Calculated properties

formula  symmetry  system  method  remark  result
Ag2 As2 Ba1 Ca1  P-3m1, No. 164  -  PET-OMAD-S (machine-learned potential)  -  enthalpy of formation -0.8 eV atom⁻¹
Ca1 In2 Se4  P-42m, No. 111  -  B3LYP  -  calculated min. direct gap 2.289 eV
3R-NbS2  R3m, No. 160  -  rev-vdW-DF2  -  spectral reflectance at 589 nm 29.57 %; n at 589 nm 3.366; extinction coefficient κ (λ = 589 nm) 0.234; n at 193 nm 1.698; extinction coefficient κ (λ = 193 nm) 2.248
Ni2CoGe  F-43m  -  DFT-PBEsol  -  average DOS within approximately ±0.2 eV of the Fermi level 1.139 states/eV per atom; avg. Fermi velocity vF 1.961 10⁵ m/s
Ag2 Ba1 S2 Se1 Te1 Ti1  P1, No. 1  -  optB88-vdW  doubtful: it includes the strain energy of another functional's geometry  enthalpy of formation -1.0 eV atom⁻¹
Br8 C10  P2_1/c, No. 14  -  r2SCAN+D4  doubtful: it includes the strain energy of another functional's geometry  enthalpy of formation 0.1 eV atom⁻¹
Au2 Gd1 Pb1  Fm-3m, No. 225  -  DFT-r2SCAN  -  lowest zone-center optical phonon frequency (negative if imaginary) 69.87 cm⁻¹
B6As5Sb  Cm  -2% biaxial strain in the (001) plane  CHGNet 0.3.0 (machine-learned potential)  -  E_strain 5.344 meV/atom; mean biaxial stress (tension positive) -2.765 GPa
Co1 Ga1 Ru1 Ta1  F-43m, No. 216  biaxially strained by +2% in the (111) plane  DFT (LDA)  -  average volume per atom 14 Å³ per atom
Pb3Zn2STe4  R3m  at 3 GPa  optPBE-vdW  -  calculated energy gap 0.0 eV
Hf3Rh2PtAl3  P-62m  -  MS-B86bl  -  average DOS within approximately ±0.2 eV of the Fermi level 0.471 states/eV per atom
Mo2W7  P-3m1  -  PET-OMat-S (machine-learned potential)  -  average volume per atom 16 Å³ per atom
IrNi6  R-3m  -  PBEsol+DMFT  -  calculated energy gap 0.0 eV
Mg1 N1 Ti2  C2/m, No. 12  -  DFT-r2SCAN  -  average DOS within approximately ±0.2 eV of the Fermi level 0.688 states/eV per atom; avg. Fermi velocity vF 2.456 10⁵ m/s
Ni1 Si2 Ti1 V2  R-3m, No. 166  -  MS1  -  calculated energy gap 0.0 eV
Ga1 In3 Se4  R3m, No. 160  -  DFT (LDA)  -  me* 0.08 m_0